DFT results

Within PET-OMat-S (machine-learned potential), Fe2CoNi4W (#123) (periodic 1/1 multilayer) is found to have a formation energy of -0.02 eV/atom. Within rMS-RPBEl, Ti2Fe2Ir2AlGa (#115) (periodic 2/2 multilayer) is found to have a formation energy of -0.78 eV/atom. Within r2SCAN meta-GGA, V2Cu2AlIn (P4mm) (1 + 1 superlattice) is found to have a formation energy of -0.10 eV/atom. CsNiS2 (#166) was studied in SOGGA (remark: doubtful: it includes the strain energy of another functional's geometry), where its formation energy equals -0.46 eV/atom. Within SCAN, CrFeIr6 (Pmma) (2 + 2 superlattice) (remark: not the ground state; doubtful: it includes the strain energy of another functional's geometry) is found to have a formation energy of -0.22 eV/atom. Within BEEF-vdW, cubic perovskite NaNbO3 (remark: doubtful: it includes the strain energy of another functional's geometry) is found to have a formation energy of -2.53 eV/atom. Measurements on NaNbO3 (rhombic, Pbcm) find a formation enthalpy of -1325 kJ/mol (298 K). Hf2Sc4CuAu (Pmmm) (1 + 1 superlattice) was studied in r2SCAN meta-GGA, where its formation energy equals -0.24 eV/atom. FeCoRuGe (#166) (periodic 2/2 multilayer) was studied in TM (remark: doubtful: it includes the strain energy of another functional's geometry), where its formation energy equals -0.25 eV/atom. ordered Hf0.5Ti0.5Ge2 (#38) was studied in DFT-LDA (remark: doubtful: it includes the strain energy of another functional's geometry), where its formation energy equals -0.53 eV/atom. Within SevenNet-0 (machine-learned potential), Eu2HFCl2 (#115) (periodic 1/1 multilayer) is found to have a formation energy of -2.36 eV/atom. ScTiRuCo (#99) was studied in r2SCAN meta-GGA, where its formation energy equals -0.58 eV/atom. Within WC, Pb3SnSe2S2 (#25) (periodic 2/2 multilayer) is found to have a formation energy of -0.59 eV/atom. Y3Sc3Zn2N2 (R-3m) (1 + 1 superlattice) was studied in HSE06 hybrid DFT (remark: doubtful: it includes the strain energy of another functional's geometry), where its formation energy equals -0.95 eV/atom. Within r2SCAN meta-GGA, CsKBa2Sb2 (#164) (periodic 1/1 multilayer) is found to have a formation energy of -1.00 eV/atom. Hg3ZnS2Te2 (#156) was studied in DFT (PBEsol), where its formation energy equals -0.21 eV/atom. Within r2SCAN meta-GGA, Y2CuAgO4 (P-3m1) (2 + 2 superlattice) is found to have a formation energy of -2.59 eV/atom. Cu3Ni3C2 (#155) (periodic 1/1 multilayer) was studied in RPA@r2SCAN, where its formation energy equals 0.34 eV/atom. Pb2Mg2Sn2Te3Se3 (#6) (periodic 1/1 multilayer) was studied in DFT (PBEsol), where its formation energy equals -0.56 eV/atom. Within MACE-MPA-0 (machine-learned potential), Zr2SnPt (#12) (periodic 2/2 multilayer) is found to have a formation energy of -0.73 eV/atom. Within MACE-MPA-0 (machine-learned potential), rhombohedral BiAlO3 (#161) is found to have a formation energy of -2.23 eV/atom. Within PET-OMat-S (machine-learned potential), VCrB2 (C2/m) (4 + 4 superlattice) is found to have a formation energy of -0.68 eV/atom. Within DFT (PBEsol), HfVRuNi (#99) is found to have a formation energy of -0.32 eV/atom. InGaBiAs (#115) (periodic 2/2 multilayer) was studied in r2SCAN meta-GGA, where its formation energy equals -0.16 eV/atom. Hf4AgHgN2 (#187) (periodic 1/1 multilayer) was studied in LDA+SOC (remark: doubtful: it includes the strain energy of another functional's geometry), where its formation energy equals -1.18 eV/atom.